Simulation summary

Crystal  Symmetry  Case  Theory  Remark  Formation energy above that of the most favorable Cl site, at the Pd-rich extreme where the formation energy of a native defect falls to zero [eV]  Formation energy above that of the most favorable Cl site, for chemical potentials at the middle of their allowed range [eV]
orthorhombic PdSi  Pnma  off-center Cl on the Pd site  r2SCAN  not checked against measurements; a lower pair with a displaced host atom isn't counted; only metastable, as the same atoms are lower as a pair  2.52  1.01